Simulation summary

layered perovskite Sr2MoO4 (I4/mmm, no. 139); r2SCAN; largest site-resolved magnetic moment 0.85 μB; magnetisation μ0M 0.00 T; abs(P(EF)) 0.00 %; energy gain of the FM state over the most stable alternative spin configuration -72 meV per magnetic atom
In2SbTe5 (P1, no. 1); r²SCAN+rVV10 (remark: the magnetic order is undecided); largest site-resolved magnetic moment 0.24 μB; magnetisation μ0M 0.01 T; abs(P(EF)) 5 %; energy gain of the FM state over the most stable alternative spin configuration 0.0 meV per magnetic atom
Cr2Se2S (Pbcn, no. 60); r²SCAN+rVV10; largest site-resolved magnetic moment 2.84 μB; magnetisation μ0M 0.76 T; energy gain of the FM state over the most stable alternative spin configuration 25 meV per magnetic atom
Nb2V5Cu3 (P21/m); r2SCAN; largest site-resolved magnetic moment 1.08 μB; magnetisation μ0M 0.00 T; abs(P(EF)) 0.00 %
SrScO (Cmcm); r2SCAN; largest site-resolved magnetic moment 0.07 μB; magnetisation μ0M 0.00 T; abs(P(EF)) 0.00 %
Co2PdIn2 (I4/mmm, no. 139); r2SCAN; largest site-resolved magnetic moment 1.89 μB; magnetisation μ0M 0.00 T; abs(P(EF)) 0.00 %; energy gain of the FM state over the most stable alternative spin configuration -14 meV per magnetic atom
Mn8AsSe7 (P-6m2); PBEsol; largest site-resolved magnetic moment 3.58 μB; magnetisation μ0M 0.00 T; abs(P(EF)) 0.00 %; energy gain of the FM state over the most stable alternative spin configuration -147 meV per magnetic atom
Li2ReCl6 (P-31m); r2SCAN; largest site-resolved magnetic moment 1.80 μB; magnetisation μ0M 0.00 T; energy gain of the FM state over the most stable alternative spin configuration -20.4 meV per magnetic atom
TiMo3Sn2 (P3m1, no. 156); r2SCAN (remark: the magnetic order is undecided); largest site-resolved magnetic moment 0.71 μB; magnetisation μ0M 0.02 T; abs(P(EF)) 11 %; energy gain of the FM state over the most stable alternative spin configuration 0.0 meV per magnetic atom
BaIr2O5 (P-1, no. 2); r²SCANh; largest site-resolved magnetic moment 0.43 μB; magnetisation μ0M 0.00 T
CrNb5O6 (P4/mmm, no. 123); r2SCAN; largest site-resolved magnetic moment 2.21 μB; magnetisation μ0M 0.00 T; abs(P(EF)) 0.00 %; energy gain of the FM state over the most stable alternative spin configuration -7 meV per magnetic atom
VTeF (Cmc2_1, no. 36); r²SCAN+rVV10; largest site-resolved magnetic moment 2.51 μB; magnetisation μ0M 0.16 T; abs(P(EF)) 67 %; energy gain of the FM state over the most stable alternative spin configuration -18 meV per magnetic atom